| Formula | Case | Theory | Remark | Result |
|---|---|---|---|---|
| reaction IrH(PF3)3(g) + e⁻ → IrH(PF3)2⁺(g) + PF3⁻(g) + e⁻ | - | PBE0-D3(BJ)//ωB97X-D3(BJ) | not checked against measurements | thermochemical threshold energy at 0 K 10.41 eV |
| unsupported 10-cation-layer slab model of the (01-12) surface of α-Al2O3 (corundum, R-3c) | orientation given in the axes of a 4.8 × 4.8 × 13.0 Å cell, both faces clean | r²SCAN+rVV10 | the same calculation in HSE06 missed its lab check; the k-mesh can miss a band edge | ionisation energy (from the bulk band edge, mean of both faces) 7.33 eV |
| α-cristobalite SiO2(101) with 4.9 single silanols per nm² | C atom (in C7H12NOZr; bonded to H, 2 C and Zr; one of 5 alike) of the adsorbed product of the step O-Zr(C5H5)(NMe2)2* + H2O → O-Zr(C5H5)(NMe2)(OH)* + HNMe2 (earlier: ZrCp(NMe2)3 binds at O-H and loses NMe2 as HNMe2), coverage 0.61 per nm² | HSE06 ΔSCF on r²SCAN+rVV10 geometries | its lab check passed, but had no case like this; the product may have lower forms | core-level C 1s binding energy (from the vacuum level of the adsorbate-free surface, calibrated to one measured line) 290.33 eV |
| CHCHCHCHCHCH(ads) → CHCHCHCHCHC(ads) + H(ads) on the Rh(111) surface | - | optB88-vdW//rev-vdW-DF2 | not checked against measurements | reaction energy (each species adsorbed separately) -0.08 eV |
| diamond (carbon) | substitutional Mg, lowest-energy configuration for each charge state | DD-r²SCAN | - | relaxation volume (charge -2, Fermi level at the valence band top) 11.2 Å³; relaxation volume (charge -2, Fermi level at the conduction band bottom) 9.5 Å³; slope of the formation energy with tensile biaxial strain in the (001) plane (charge -2, Fermi level at the valence band top) -586 meV/%; slope of the formation energy with tensile strain under uniaxial stress along [110] (charge -2, Fermi level at the valence band top) -290 meV/% |
| hydrogen–gold neutral-atom pair in isolation | lowest-energy state found, classical scattering from the repulsive branch, as a function of c.m. collision energy | scalar-relativistic ωB97M-V | not checked against measurements | momentum-transfer cross section (at 100 eV) 1.17 Å²; momentum-transfer cross section (at 300 eV) 0.597 Å²; momentum-transfer cross section (at 1000 eV) 0.235 Å²; momentum-transfer cross section (at 3000 eV) 0.0868 Å² |
| splitting of Si(OSiH3)(OH)2–CH3 (a cluster mimicking low-k organosilica) at the Si–C bond by OH⁻ under aqueous conditions | 3 added explicit waters, c(etchant) = 1 mol/L, along the associative path | ωB97M-V/SMD//B3LYP-D4 | this method missed its lab check; B3LYP-D4 and ωB97M-V disagree, so the saddle may be misplaced | Gibbs energy barrier at 25 °C (largest rise from the reactants or any minimum reached first) 125.5 kJ/mol; log10 of the Eyring rate per bond in s⁻¹ (25 °C, 1 mol/L of etchant) -9.2; log10 of the second-order Eyring rate constant per bond in L mol⁻¹ s⁻¹ (25 °C, dilute limit) -8.1 |
| gas-phase oxidative addition RhCp(CO) + CH3OH → RhH(CH3O)Cp(CO) | - | r²SCAN-D4//ωB97X-D3(BJ) | the same calculation in ωB97M-V missed its lab check on transition metals' reaction enthalpies | reaction enthalpy at 298 K -80.8 kJ/mol |
| Ruddlesden-Popper Ba4Sn3O10 | stress-free, space group I4/mmm | r²SCAN+rVV10 | not checked against measurements | mean bond length of Ba 2.876 Å; shortest bond of Ba 2.638 Å; effective coordination number of Ba 10.4; largest displacement of Ba from its ideal site 0.04 Å; mean bond length of Sn 2.065 Å; shortest bond of Sn 2.059 Å |
| TaC(001)/m-HfO2(001)/TaC(001) stack with an interstitial O | separation of 2.1 Å from the electrode's top atomic plane facing interface 2, areal concentration 7.5×10¹³ cm⁻² | DFT-PBEsol | one site in one model; not checked against measurements | formation energy at the electrode's Fermi level (against O2 molecules) -4.57 eV |
| a-InGaZnO (In:Ga:Zn = 3:1:2) | Zn atom (bonded to 4 O; 2.43 Å from the defect) at an O vacancy (charge 0; the missing O was bonded to 1 In, 1 Ga and 2 Zn; nearest metals Ga at 1.7 Å, In at 1.9 Å, Zn at 2.4 Å, Zn at 2.9 Å and Zn at 2.9 Å) | LAK on r²SCAN geometries | such values missed their lab check; a learned potential made the glass; includes a lasting rearrangement of the glass | quadrupole coupling C_Q of ⁶⁷Zn 38.7 MHz |
| P42/nmc tetragonal HfO2, Nd on 6.25% of cation sites, compensating O vacancies on 1.56% of O sites | 0 GPa, Hf30Nd2O63 quasirandom supercell, single configuration | HSE06 on r²SCAN+rVV10 geometries | not checked against measurements; the tetragonal cell is distorted, and is tetragonal only on average; 4f levels left out | calculated band gap (counting any defect levels) 5.90 eV |
| wurtzite Al0.67Sc0.33N with 4.17% Be on the cation sublattice and 4.17% O on the anion sublattice | zero stress, one Al30Sc16Be2N46O2 SQS supercell, coherent switching path through the planar layered-hexagonal structure | DFT-r2SCAN | not checked against measurements | switching barrier 101.1 meV per formula unit; energy of the reversed state relative to the start, with the dopants left in place 1.6 meV per formula unit; spontaneous polarization (half the charge switched along c) 109.6 μC/cm² |
| the reaction Al(CH3)3F* → Al(CH3)3* + F* on Al-terminated RuAl(100) precovered with 16.7 F per nm² | 1.07 nm² cell | optB88-vdW//rev-vdW-DF2 | the same calculation in rev-vdW-DF2 missed its lab check on clean surfaces' barriers; the surface itself rearranges; an adsorbed state may be short-lived; the barrier may be far too high, as the path may not begin at the reactant's lowest pose; the saddle has no imaginary mode on a rigid slab; the layer rearranges into a higher form than its reference, and a lower one may exist; the search may have missed a lower arrangement of the layer | activation barrier from the adsorbed reactant 0.65 eV; reverse activation barrier from the separately adsorbed products 0.59 eV |
| P in place of one Mo atom 4.1 Å below the Si-terminated Mo3Si(110) surface | - | RPBE on rescaled rev-vdW-DF2 geometries | the same calculation in rev-vdW-DF2 missed its lab check on pure metals | substitution energy (P taken from gaseous PH3 minus 3/2 H2, Mo returned to solid Mo) 1.13 eV |
| β-silicon carbide | Mn-for-Si substitution, lowest-energy configuration for each charge state | DFT-HSE06 | not checked against measurements | transition level above valence band (+1/0) 1.16 eV; pressure coefficient of the transition level's height above the valence band (+1/0) 11 meV/GPa; pressure coefficient of the transition level's depth below the conduction band (+1/0) -14 meV/GPa |